DFT results

| compound | symmetry | case | method | remark | result |
|---|---|---|---|---|---|
| *CHCCHCC → *CCCHCC + *H on the Al/Ru-terminated RuAl(110) facet | - | - | RPBE//rev-vdW-DF2 | not checked against measurements | ΔE of reaction with adsorbates at infinite separation 0.34 eV |
| monoclinic HfO2 | P21/c | In on Hf's site next to Si on Hf's site, charge -1, atom: O with 1 Si at 1.63 Å, 1 Hf at 2.04 Å and 1 In at 2.23 Å, 1.6 Å from the defect | HSE06 ΔSCF on r2SCAN geometries | such values missed their lab check | ΔE_B(O 1s) relative to the same site in the perfect lattice 0.59 eV; O 1s XPS chemical shift vs. the mean of all oxygen sites in the defect-free crystal 0.33 eV |
| initially bare α-Al2O3(1-102), after replacing 4.1 O per nm² by 2 Br each | - | removal of one surface atom as AlBr3(g), 1.22 nm² cell | RPBE//r2SCAN+rVV10 | not checked against measurements; a rebuilt layer, which a real surface needn't reach; an upper bound | lowest removal energy found among the sites, with any ligands supplied by the surface 0.68 eV |
| gas-phase dissociation In(OH)(Me-amd)2⁺ → In(Me-amd)2⁺ + OH | - | Me-amd: N,N'-dimethylacetamidinato | ωB97M-V//ωB97X-D3(BJ) | not checked against measurements | dissociation energy D_0 1.72 eV |